{"formula": "RbLuS2", "sg": "R-3m, #166", "xc": "r2SCAN, of the electrons alone", "optical anisotropy Δn": 0.213, "optical index n": 2.138}
{"formula": "K2SeS2", "sg": "Cmc21, #36", "xc": "r2SCAN, of the electrons alone, at long wavelengths", "optical anisotropy Δn": 0.582, "optical index n": 2.139}
{"formula": "PO2", "sg": "Pnma, #62", "xc": "HSE06, of the electrons alone, at long wavelengths", "optical anisotropy Δn": 0.092, "optical index n": 1.661}
{"formula": "Na2NiSe2", "sg": "Cmc21, #36", "xc": "r2SCAN, of the electrons alone", "optical anisotropy Δn": 0.954}
{"formula": "LiCaP", "sg": "P63/mmc", "xc": "r2SCAN, of the electrons alone, at long wavelengths", "optical anisotropy Δn": 0.275, "optical index n": 2.730}
{"formula": "LiPbCl3", "sg": "R3c", "xc": "r2SCAN, of the electrons alone, at long wavelengths", "optical anisotropy Δn": 0.037, "optical index n": 1.951}
{"formula": "AlOI", "sg": "Pmmn, #59", "xc": "r2SCAN, of the electrons alone", "optical anisotropy Δn": 0.299, "optical index n": 2.044}
{"formula": "Sr3As11P3", "sg": "P1", "xc": "r2SCAN, of the electrons alone, at long wavelengths", "optical anisotropy Δn": 0.188, "optical index n": 3.003}